First-principles data

- clean RuAl(110) surface, C atom (in C11H22HfN3; bonded to H and 2 C, and to Ru of the surface; one of 2 alike) of reacted HfCp(NMe2)3 (split into C11H22HfN3 (on Al and Ru) and H (on Ru)), surface concentration Γ = 1.00 nm⁻²: RPBE ΔSCF on r²SCAN+rVV10 geometries (remark: not checked against measurements; other products may be lower) core-level C 1s binding-energy shift (relative to C bonded to H, 2 C and Hf in gaseous HfCp(NMe2)3, after adding the adsorbate-free surface's work function) -1.29 eV
- the reaction CHCC* → CH* + C2* on Si-terminated TaSi2(10-12): rev-vdW-DF2 (remark: not checked against measurements; the surface itself rearranges) reaction energy (each species adsorbed separately) 0.40 eV
- amorphous Ga-Zn-O with Ga:Zn = 1:1, Ga atom (with a share of the trapped electrons; neighbours O at 1.85, 1.87 and 1.93 Å; nearest metal Ga at 2.38 Å; 4.27 Å from the defect) at interstitial H (charge -1; as a hydroxyl; nearest metals Ga at 2.2 Å, Ga at 2.4 Å, Zn at 2.4 Å, Zn at 2.6 Å and Zn at 2.7 Å): r²SCAN ΔSCF (remark: not checked against measurements; a learned potential made the glass; metals trap two of the electrons, and in HSE06 such forms are almost never as stable as charge +1; includes a lasting rearrangement of the glass; without the cell's charged background, about 0.2 eV higher per unit of positive charge) core-level Ga 2p binding-energy shift (relative to its element's mean in the defect-free film) -0.31 eV
- single Bi atom on freestanding graphene with a double vacancy, activated state for permeation through the membrane: r²SCAN+rVV10 distance from the sheet's mid-plane 0.00 Å, Bader charge of Bi 1.31 e, Hirshfeld moment of Bi 0.20 μB, net spin moment 1 μB, shortest Bi-C distance 2.08 Å, deformation energy of the sheet 3.93 eV
- gas-phase reaction AsCl3 + H2O → AsCl2(OH) + HCl: CCSD(T)//PBE0-D3(BJ) (remark: not checked against measurements) reaction enthalpy at 298 K 13.7 kJ/mol
- amorphous In-Ga-Zn oxide (In:Ga:Zn = 2:2:1), O atom (bonded to 1 In, 1 Ga and 1 Zn; 3.35 Å from the defect) at interstitial H (charge +1; as a hydroxyl; nearest metals Ga at 2.3 Å, Ga at 2.5 Å, Ga at 2.6 Å, In at 2.7 Å and In at 3.5 Å): HSE06 on r²SCAN geometries (remark: such values missed their lab check; a learned potential made the glass; includes a lasting rearrangement of the glass) quadrupole coupling C_Q of ¹⁷O 5.12 MHz
- reaction Ru(acac)3* → Ru(acac)2* + acac* on Ru/Si-terminated CsCl-type RuSi(110), acac: acetylacetonate: harmonic transition-state theory on optB88-vdW//rev-vdW-DF2 (remark: the same calculation in rev-vdW-DF2 missed its lab check on barriers; DFT didn't follow the whole path) log10 of the forward rate constant in s⁻¹ (200 °C) 9.3, log10 of the forward rate constant in s⁻¹ (300 °C) 10.1, log10 of the forward rate constant in s⁻¹ (400 °C) 10.6, log10 of the backward rate constant in s⁻¹ (300 °C, per site at unit coverages) -3.5, log10 of the reaction probability per collision from the gas (300 °C) -1.6
- a 6-atom Ni cluster on monolayer MoS2, lowest form found, unreacted with the surface: r²SCAN+rVV10 (remark: this method missed its lab check) binding energy per atom against isolated adatoms (positive if bound) 0.14 eV, energy to detach one atom as an isolated adatom 0.22 eV, energy per atom relative to the bulk metal 1.44 eV, binding energy per atom against free atoms (positive if bound) 3.41 eV, energy to split into adsorbed clusters of 4 and 2 atoms 0.38 eV, energy to split into adsorbed clusters of 3 and 3 atoms 0.31 eV
- the reaction cyclo[C(CH2CH3)(SiH3)CHCHCHCH]* → (EtCp)* + SiH3* on Si-terminated IrSi(011) (axes b < a < c): harmonic transition-state theory on optB88-vdW//rev-vdW-DF2 (remark: the same calculation in rev-vdW-DF2 missed its lab check on barriers; a much lower path may exist; it probably has a faster way to split; further bonds break past the saddle) log10 of the forward rate constant in s⁻¹ (200 °C) 0.6, log10 of the forward rate constant in s⁻¹ (300 °C) 3.1, log10 of the forward rate constant in s⁻¹ (400 °C) 4.8, log10 of the backward rate constant in s⁻¹ (300 °C, per site at unit coverages) -6.0, log10 of the reaction probability per collision from the gas (300 °C) -1.8
- Hg (elemental mercury) [P6/mmm], at the r2SCAN equilibrium geometry: r²SCAN (remark: the lattice has imaginary phonons at 295 K in one or more functionals) ballistic conductance per area (across the (0001) plane) 0.205 ×10¹⁵ S/m², ballistic conductance per area (across the (10-10) plane) 0.259 ×10¹⁵ S/m², ballistic conductance per area (across the (11-20) plane) 0.260 ×10¹⁵ S/m², ballistic conductance per area (across the (10-11) plane) 0.225 ×10¹⁵ S/m²
- SiF4 adsorbed on α-cristobalite SiO2(101) with 4.9 Si-CH3 per nm², coverage 0.61 per nm², intact: rev-vdW-DF2//r²SCAN+rVV10 (remark: not checked against measurements) adsorption energy (negative if bound) -0.17 eV
- ScNiSn [P6̄2m], at the r2SCAN equilibrium geometry: HSE06 + Boltzmann transport with a constant relaxation time (remark: the same calculation in r2SCAN missed its lab check on Hall coefficients for a constant mean free path; so anisotropic that a polycrystal's value can lie far from the mean) ordinary weak-field Hall coefficient at 295 K (negative if electron-like) (field along a) 2.29 ×10⁻¹⁰ m³/C, ordinary weak-field Hall coefficient at 295 K (negative if electron-like) (field along c) 6.21 ×10⁻¹⁰ m³/C, ordinary weak-field Hall coefficient at 295 K (negative if electron-like) (averaged over directions) 3.60 ×10⁻¹⁰ m³/C
- Ta₅As₄ [I4/m], at the r2SCAN equilibrium geometry: HSE06 + Boltzmann transport with a constant mean free path (remark: not checked against measurements) transverse orbital magnetoresistance Δρ/ρ (averaged over three axes, with field times mean free path at 100 T nm) 2.9 %, transverse orbital magnetoresistance Δρ/ρ (averaged over three axes, with field times mean free path at 1000 T nm) 68 %, longitudinal orbital magnetoresistance Δρ/ρ (averaged over three axes, with field times mean free path at 100 T nm) 1.8 %, longitudinal orbital magnetoresistance Δρ/ρ (averaged over three axes, with field times mean free path at 1000 T nm) 42 %
- rutile germania [P4₂/mnm], substitutional F impurity at the O site, direction-averaged, q = +1, n_def = 1e20 cm⁻³, carrier-phonon scattering not included: PBEsol (partly with r²SCAN force constants) + T-matrix and Boltzmann transport (remark: the same calculation in r2SCAN missed its lab check on dopants that give free carriers; the defect's scattering is probably a little low) lattice thermal conductivity at 300 K (free paths limited by boundaries to 20 nm) 13.0 W/(m K), lattice thermal conductivity at 300 K (free paths limited by boundaries to 100 nm) 22.8 W/(m K), lattice thermal conductivity at 300 K (free paths limited by boundaries to 1000 nm) 34.0 W/(m K)
- TiN (titanium mononitride) [Fm3̄m], interstitial F, p(HF) = p(H₂) = 1 bar, assuming no compound formation: r²SCAN (remark: not checked against measurements) log10 of the solubility in F atoms per host atom (100 °C) -74.3, log10 of the solubility in F atoms per host atom (400 °C) -43.5, log10 of the solubility in F atoms per host atom (800 °C) -29.2
- bare (010) face of alpha-phase MoO₃, ligand transfer O* + SOCl2 → O-SOCl* + Cl*, which hands Cl to a top Mo atom (originally bonded to 6 O), 1.29 nm² surface cell: ωB97M-V//r²SCAN+rVV10 (remark: not checked against measurements; a lower path may exist; the slab may be too thin) activation barrier (from the adsorbed state) 2.20 eV, transition-state energy (relative to the separated reactants) 1.91 eV, reverse barrier 0.34 eV, overall barrier (largest rise from any state to a later one) 2.20 eV
- V_O near the a-HfO₂/a-In₂O₃ interface, layer: amorphous In₂O₃, distance from interface 1: 6.5 Å, bonded atoms: 4 In: HSE (remark: one site in one model; a charge may be bound only by the small cell; this method missed its lab check) isotropic In-115 hyperfine coupling of the atom with the most spin (charge state +1) 958.1 MHz
- amorphous 2:1:1 indium-gallium-zinc oxide, In atom (bonded to 6 O; 3.69 Å from the defect) at an O vacancy holding one H (charge -1; as H on metal; the missing O was bonded to 1 In, 1 Ga and 2 Zn; nearest metals In at 1.8 Å, Zn at 2.0 Å, Zn at 2.3 Å, Ga at 2.7 Å and Ga at 3.5 Å): HSE06 on r²SCAN geometries (remark: such values missed their lab check, which had only other elements; a learned potential made the glass; it may ionize in a larger cell; metals trap two of the electrons, and in HSE06 such forms are almost never as stable as charge +1) quadrupole coupling C_Q of ¹¹⁵In -350 MHz
- 4H-SiC:In (P63mc, [In] = 1.0×10²¹ cm⁻³, 2.08% of C sites), ordered neutral h-site dopants, 4 Si neighbors, undoped-host lattice (r2SCAN), site sym. 3m, w/o SOC: TASK on r²SCAN geometries (remark: not checked against measurements; another form is close in energy, and other methods may prefer it) calculated change in the band gap on doping (between the host-like band edges) 0.189 eV
- reaction Ni(tmeda)Cl* + Al(CH3)3Cl* → Ni(tmeda)(CH3)Cl* + Al(CH3)2Cl* on Al/Ni-terminated NiAl(110), tmeda: tetramethylethylenediamine: rev-vdW-DF2 (remark: this method puts whole depositions too far uphill; a bond is so stretched that an adsorbate may be little more than its pieces) reaction energy (each species adsorbed separately) 0.18 eV
- gaseous Li(OAc), name: (acetato)lithium: ωB97X-D3(BJ) Hirshfeld charge on the Li atom 0.59 e, Hirshfeld charge on the acetato ligand -0.59 e
- amorphous In-Zn oxide (In:Zn = 1:5), In atom (bonded to 5 O; to 6 O without the defect; 3.34 Å from the defect) at interstitial H (charge -1; as a hydroxyl; nearest metals Zn at 2.4 Å, Zn at 2.5 Å, Zn at 2.5 Å, Zn at 2.5 Å and Zn at 2.6 Å): r²SCAN (remark: such values missed their lab check, which had only other elements; a learned potential made the glass; it may ionize in a larger cell; metals trap two of the electrons, and in HSE06 such forms are almost never as stable as charge +1) quadrupole coupling C_Q of ¹¹⁵In 118 MHz, field-gradient asymmetry η 0.33
- reaction of the F⁻ anion with the silicon nitride model compound SiF₃-NHSiH₃ to break the Si–N bond under aqueous conditions, 1 further explicit water, etchant at 1 mol/L, associative path: DLPNO-CCSD(T)/CBS//B3LYP-D4 plus ωB97M-V/SMD solvation (remark: this method missed its lab check; the change with temperature is unreliable; another path, with a much lower barrier, may be taken instead; with so few waters the separated reactants lie too high, so the etchant seems too reactive; ωB97M-V's Si-N barriers are far below those from measured etch rates) log10 of the Eyring rate per bond in s⁻¹ (80 °C, 1 mol/L of etchant) 0.9
- BN (boron nitride) [P6₃mc], (0001) extrinsic stacking fault: HSE06 on r²SCAN geometries step in an electron's potential energy across the fault (going towards the cation face) -0.124 eV